Simulation summary

Task: estimate the B3LYP-D4/C-PCM with no outer waters result for [Cu(HO2)(H2O)5]²⁺ dissolved in water (octahedral, triplet, ligand bound by 1 OH, protonated at coordinated O; ligand, in any protonation state: peroxide) (remark: a ligand is largely a radical, so the oxidation state is only formal).
Answer: bond length from Cu to the ligand's OH 2.559 Å, shortest Cu–OH2 bond length 2.002 Å and max. copper–water bond length r(Cu–Ow) 2.245 Å